First-principles data

compound & symmetry & system & experimental value & method & remark & formation energy per atom [eV/atom] \\
\hline
RbHf2Cl6 & P-31m & - & - & LDA & - & -1.81 \\
Pt5Zn3 & R-3m & - & - & MACE-MPA-0 (machine-learned potential) & - & -0.39 \\
Ag2MgI4 & Cmmm, #65 & - & - & optB88-vdW & doubtful: it includes the strain energy of another functional's geometry & -0.86 \\
CdNiO2 & Pmmm, #47 & - & - & PBEsol & - & -0.65 \\
ZnAuAg3 & P1 & - & - & HSE06 & doubtful: it includes the strain energy of another functional's geometry & -0.06 \\
Pb2SiGe2 & Cm, #8 & - & - & LAK & doubtful: it includes the strain energy of another functional's geometry & 0.27 \\
La2Ag3Sn6 & I4mm, #107 & - & - & PBEsol & - & -0.43 \\
TiRuCo2Si5 & P3m1 & - & - & RPA@r2SCAN & - & -0.32 \\
Y2TiMoCSi2 & Cm, #8 & Cm order with 33% unlike pairs & - & r2SCAN & - & -0.73 \\
CaLaAlSn & Amm2, #38 & - & - & SG4 & - & -0.57 \\
PbAg2C2O6 & P-3, #147 & - & - & rev-vdW-DF2 & - & -1.07 \\
Sr2HgPAs & Cmc2_1, #36 & - & - & mBEEF & - & -0.99 \\
WMo4Al3 & I4/mcm, #140 & - & - & PBEsol & - & -0.12 \\
NaHSe & P21/m & - & NaHSe (II, R-3m): formation enthalpy = -27.8 kcal/mol & RPA@r2SCAN & doubtful: it includes the strain energy of another functional's geometry & -0.73 \\
C9H14I6N2O4 & P2_1, #4 & - & - & LDA & doubtful: it includes the strain energy of another functional's geometry & -0.43 \\
HfSnS4 & C2/m, #12 & - & - & r2SCAN & doubtful: it includes the strain energy of another functional's geometry & -1.10 \\
FeCoPd4Cu10 & C2/m & - & - & r2SCAN & - & 0.05 \\
Nb4GaC2P & P-6m2, #187 & - & - & PBEsol & - & -0.76 \\
Mg6InAl & P4/mmm & - & - & LDA & doubtful: it includes the strain energy of another functional's geometry & -0.05 \\
C22H12Se4 & P-1, #2 & - & - & r2SCAN+rVV10+SOC & - & 0.09 \\
HfZr2S3Se3 & R3 & - & - & r2SCAN & doubtful: it includes the strain energy of another functional's geometry & -1.69 \\
Hg2Pt2Ga & Immm & - & - & PBEsol & - & -0.23 \\
FeSnPb & Ima2 & spins ferromagnetic & - & HSE06 & - & 0.15 \\
Sc2OsPd & P4/mmm, #123 & - & - & HSE06 & - & -0.88 \\